Calculated properties

| Compound | Theory | Remark | Result |
|---|---|---|---|
| junction between GaSb0.5As0.5 and In0.5Al0.0625Ga0.4375As, strained to AlP0.375Sb0.625 (001) | HSE06 + spin-orbit coupling | - | electron barrier from the first layer into the second -0.392 eV; hole barrier from the first layer into the second 0.394 eV; calculated first layer's gap 0.707 eV; calculated second layer's gap 0.710 eV |
| Eu on top of InGaP2(001) | r2SCAN | - | interface energy -2.41 J/m² |
| InSe(0001) [R3m] grown on Na2S(111) [Fm-3m] | r2SCAN+rVV10 with HSE06 band edges | - | valence offset (film less substrate) -0.538 eV; conduction offset (film less substrate) -3.00 eV |
| TiSb2(112) [I4/mcm] on Nb2O5(100) [C2/c] | r2SCAN+rVV10 | - | shortest distance across 1.92 Å; interface dipole -0.377 eV |
| P4/nmm WO3(001) on Pnma CaTiO3(010) | r2SCAN+rVV10 | - | work of separation 0.540 J/m²; shortest distance across 2.47 Å |
| Ca deposited on a-HfO2 | r2SCAN | a learned potential made the glass; this method failed a lab check: effective work function on HfO₂ | effective work function 3.22 eV |
| NaF(100) [Fm-3m] on CaSe(100) [Fm-3m] | r2SCAN+rVV10 | - | work of separation 0.355 J/m²; shortest distance across 2.46 Å; interface dipole -1.43 eV |
| Cmc21 BaZnF4(010) on I-42d CuGaSe2(101) | r2SCAN+rVV10 | - | work of separation 0.223 J/m²; shortest distance across 2.30 Å; interface dipole -0.295 eV |
| monolayer SnS2 on ZrC(100) | r2SCAN+rVV10 | the sheet didn't stay whole | unrelaxed work of separation 1.03 J/m²; spacing 2.73 Å; work function of the contact 4.05 eV; change of vacuum level on adding the sheet 1.07 eV |
| NbSe2(0001) [P6_3/mmc] on LiC(011) [Immm], lattice match 3 | r2SCAN+rVV10 | this method failed a lab check: work of separation | work of separation 0.300 J/m² |
| ZnO(11-20) [P6_3mc] grown on Ba5Nb4O15(0001) [P-3m1] | r2SCAN+rVV10 with HSE06 band edges | - | valence offset (film less substrate) 0.973 eV; conduction offset (film less substrate) -0.606 eV |
| VH2(111) [Fm-3m] on Zn2V2O7(021) [C2/m] | r2SCAN+rVV10 with HSE06 band edges | this method failed a lab check: a barrier's change between two metals on one substrate | electron barrier 0.329 eV; hole barrier 3.12 eV |
| Pd(110) [Fm-3m] on Ga2AsP(100) [P-4m2] [zincblende (110)] | r2SCAN+rVV10 with HSE06 band edges | this method failed a lab check: a barrier's change between two metals on one substrate | electron barrier 1.12 eV; hole barrier 0.638 eV |
| GaN covered by a-Al0.5Y0.5O1.09N0.27 | r2SCAN with hybrid band edges | a learned potential made the glass | hole barrier 0.170 eV |
| GeTe(11-20) [R3m] grown on InSiTe3(0001) [P-31m] | r2SCAN+rVV10 with HSE06 band edges | - | valence offset (film less substrate) 0.635 eV; conduction offset (film less substrate) 0.467 eV |
| Au(110) [Fm-3m] on NdScO3(100) [Pnma], lattice match 2 | r2SCAN+rVV10 | this method failed a lab check: work of separation | work of separation 1.12 J/m² |
| In(110) [I4/mmm] on TaGe2(10-10) [P6_222], lattice match 2 | r2SCAN+rVV10 | - | work of separation 1.83 J/m²; shortest distance across 2.84 Å; contact potential 0.0769 eV |
| P63/mmc K3P(10-10) on Pnma GdScO3(110), fit 2 | r2SCAN+rVV10 | - | work of separation 0.948 J/m²; shortest distance across 2.44 Å; interface dipole -1.40 eV |
| SrHg(100) [Pm-3m] on Sr4As2O(001) [I4/mmm] | r2SCAN+rVV10 | - | shortest distance across 2.78 Å; interface dipole 1.24 eV |
| LaRhO3(001) [Pnma] on AlInP2(100) [P-4m2] [zincblende (110)] | r2SCAN+rVV10 | - | work of separation 2.65 J/m²; shortest distance across 1.81 Å; interface dipole -1.26 eV |
| TiC(100) [Fm-3m] on MoS2(0001) [R3m] | r2SCAN+rVV10 | - | shortest distance across 2.81 Å; interface dipole -0.0450 eV |
| La(100) [Fm-3m] on Ru(10-10) [P6_3/mmc], lattice match 4 | r2SCAN+rVV10 | - | work of separation 3.78 J/m²; shortest distance across 2.58 Å; contact potential -2.05 eV |
| Cu(111) [Fm-3m] on Mg2PN3(100) [Cmc2_1] | r2SCAN+rVV10 | - | shortest distance across 2.03 Å; interface dipole 2.40 eV |
| CoF2(100) [P4_2/mnm] on CdZnTe2(100) [P-4m2] [zincblende (110)] | r2SCAN+rVV10 | - | work of separation 0.592 J/m²; shortest distance across 2.08 Å; interface dipole 0.631 eV |
| Fm-3m Au(100) on P-421m BaTe3(001), fit 3 | r2SCAN+rVV10 | - | shortest distance across 2.75 Å; interface dipole 0.147 eV |
| Pm-3m SrHg(100) on R-3m MgAl2Se4(0001), fit 2 | r2SCAN+rVV10 | - | shortest distance across 3.20 Å; interface dipole -0.215 eV |
| CsAgO(110) [I4/m] grown on V2O5(001) [P2_1/m] | r2SCAN+rVV10 with HSE06 band edges | - | valence offset (film less substrate) 1.76 eV; conduction offset (film less substrate) 1.66 eV |
| Ge(110) [Fd-3m] on BaZnO2(01-12) [P3_121] | r2SCAN+rVV10 | - | work of separation 1.49 J/m²; shortest distance across 1.83 Å; interface dipole 1.98 eV |
| CuBr(110) [F-43m] grown on InP(110) [F-43m] | r2SCAN+rVV10 with HSE06 band edges | - | valence offset (film less substrate) -0.0475 eV; conduction offset (film less substrate) 0.758 eV |
| junction between In0.1875Al0.3125Ga0.5N and GaN, strained to GaN (0001) | HSE06 + spin-orbit coupling | this method failed a lab check: barrier for holes | hole barrier from the first layer into the second 0.000281 eV |
| W0.25Mo0.75Se2/ZrS2 heterobilayer | HSE06 with r2SCAN's spin-orbit shift | - | calculated lower sheet's gap 1.98 eV; calculated upper sheet's gap 1.78 eV |
| I41/a HfGeO4(001) on Fm-3m KCl(100) | r2SCAN+rVV10 | - | work of separation 0.289 J/m²; shortest distance across 2.68 Å; interface dipole 0.901 eV |